{"formula": "amorphous GeSe network", "case": "reaction Ge-Ge + H2 → Ge-H + H-Ge of one molecule with one Ge-Ge bond, at one 2.55 Å bond picked as typical, with the attacked Ge bonded to 2 Se and 2 Ge, and the leaving Ge to 3 Se and 1 Ge at angles of 105°, 115° and 132° to the bond", "xc": "PBE0-D3(BJ) on r2SCAN+rVV10 geometries", "remark": "barely checked against measurements; a learned potential made the glass; other bonds change too; probably about 0.2 eV too low, to judge by coupled cluster on molecules; includes a lasting rearrangement of the glass; a higher saddle may lie on the way", "reaction barrier measured from the free molecule and the empty glass [eV]": 1.71}
{"formula": "amorphous Hf2Si2O5N2 network", "case": "reaction Si-O + NH3 → Si-NH2 + H-O of one molecule with one Si-O bond, at one 1.65 Å bond picked as typical, with the attacked Si bonded to 2 O and 2 N, and the leaving O to 1 Si and 2 Hf at angles of 85° and 133° to the bond", "xc": "rev-vdW-DF2 on r2SCAN+rVV10 geometries", "remark": "barely checked against measurements; a learned potential made the glass; other bonds change too; probably about 0.2 eV too low, to judge by coupled cluster on molecules; the search is unsure in glasses with a metal; the highest of 2 saddles; includes a lasting rearrangement of the glass; a higher saddle may lie on the way", "reaction barrier measured from the free molecule and the empty glass [eV]": 3.24}